Calculated properties

1. FeCaBaF7(0 0 1) slab (P2/c), top layer 3 F, then Ba, from the bulk band edges: r²SCAN+U valence band maximum below the vacuum level 7.38 eV
2. ZnAgLaAs2(10-12) slab (P3m1), top layer As, then Zn, from the bulk band edges: r2SCAN valence band maximum below the vacuum level 4.24 eV